Simulation summary

compound  case  method  remark  result
vacuum-separated HfO<sub>2</sub> (100) slab containing 6 cation planes and constructed from the nonpolar orthorhombic structure (space group Pbcn)  indexed on a 4.9 × 5.7 × 5.2 Å cell, with 1 H2O taken up on each face per 30 Å² cell  r2SCAN+rVV10  the same calculation in HSE06 missed its lab check; sensitive to the arrangement of H; the k-mesh can miss a band edge  ionization energy from the bulk VBM averaged over both surfaces 7.53 eV
freestanding (011)-oriented ZrO<sub>2</sub> thin film 7 cation layers thick, cut from the ferroelectric orthorhombic Pca2_1 phase  polar axis c, bare  r2SCAN+rVV10  the same calculation in HSE06 missed its lab check; it may have no barrier to the lower form; only metastable; the k-mesh can miss a band edge  ionisation energy from the bulk band edge (polarisation's positive face) 5.43 eV; IP (bulk VBM, P⁻ surface) 7.05 eV
M-phase (P21/c) Hf<sub>0.5</sub>Zr<sub>0.5</sub>O<sub>2</sub> (011) film with 8 layers of metal ions and vacuum on both sides  Hf and Zr in alternate planes, at -3% biaxial strain, bare  one-shot HSE06 on r2SCAN+rVV10 orbitals and geometries  this method missed its lab check; the k-mesh can miss a band edge  ionization energy from the bulk VBM at the surface with the higher vacuum level 8.35 eV; bulk-referenced ionization potential on the side with the lower vacuum level 8.26 eV